Simulation summary

With LDA, we obtain for the (001) surface plane of AlPd₂ in Pnma, #62 (t_film = 7.8 Å) a work function of 4.8 eV.

With r²SCAN, we obtain for a neutral vacancy on the Pt sublattice (12-fold site) in SnPt₅Sb in P4/mmm, #123 (28 atoms/cell) a mean outward NN displacement Δr around the defect of -0.057 Å and a largest atomic shift in the host crystal of 0.066 Å.

With HSE, we obtain for the (100) surface plane of ZrYGe in I4/mmm, #139 (t_film = 8.2 Å) an electronic density of states near the Fermi level (within about 0.2 eV) of 0.895 states/eV per atom.

Calculations on Pb at the Bi position in BiRhS in P2₁3, #198 (1/8 substitution) with GGA-PBEsol yield an energy of substitution of 0.5 eV.